Calculated properties

## Mo(110) on Li3PO4(010) (lithiophosphate structure)
r2SCAN+rVV10 results
metal–substrate distance: 2.45 Å

## Fm-3m Pd(100) deposited on I4/mmm Sr2TiO4(001)
r2SCAN+rVV10 results
closest atomic contact across the interface: 2.18 Å
interface dipole: 3.03 eV

## Cmcm TiSi2(010) on an I-4 BAsO4(100) substrate, coincidence cell 2
r2SCAN+rVV10 with HSE06 band edges results
remark: this method failed a lab check: a barrier's change between two metals on one substrate
barrier height ΦBn: 2.21 eV
barrier height ΦBp: 4.54 eV

## P63/mcm Ti5Si3(10-10) on a Cmc21 Si2N2O(110) substrate
r2SCAN+rVV10 with HSE06 band edges results
remark: this method failed a lab check: a barrier's change between two metals on one substrate
barrier height ΦBn: 2.97 eV
barrier height ΦBp: 3.68 eV